With PBE, we obtain for Cu3VSe4 in I-42m a calculated density of 5.43 g cm⁻³, an atomisation energy per atom of 3.63 eV/atom and an electronic density of states at the Fermi level N(E$_{F}$) of 0.17 per eV per atom.
Calculations on LiBeBO3 in C222 with HSE06 yield a calculated VBM–CBM gap of 8.6 eV.
Calculations on Ba2LuBiO6 in R-3 with r²SCANh yield a calculated smallest valence-to-conduction band separation at the same k-point of 3.50 eV, a calculated density of 8.15 g cm⁻³ and a formation energy with respect to competing phases of -106 meV/atom.
With r²SCAN+rVV10, we obtain for PtIn$_{2}$Se$_{4}$ in #12 a net magnetic moment μ of 0.0 μ_B/atom.
With PBEsol, we obtain for V$_{3}$Co$_{2}$N in #213 a maximum on-site magnetic moment of 1.02 μ_B, a saturation magnetic polarisation J$_{s}$ of 0.39 T, an absolute value of the spin polarization at E$_{F}$ of 18 % and an energy change from FM to the most stable non-FM ordering of 13 meV per magnetic atom.
With r²SCAN+U, we obtain for ThVO4 in P4/nmm a calculated smallest valence-to-conduction band separation at the same k-point of 2.60 eV.
Calculations on Rb$_{3}$Lu$_{2}$CrO$_{6}$ in #12 with r2SCAN (remark: the magnetic order is undecided) yield a maximum on-site magnetic moment of 2.53 μ_B, a saturation magnetic polarisation J$_{s}$ of 0.19 T and an energy change from FM to the most stable non-FM ordering of 0.0 meV per magnetic atom.
Calculations on CsWIF$_{6}$ in #160 with r2SCAN yield a formation energy of -2.6 eV/atom.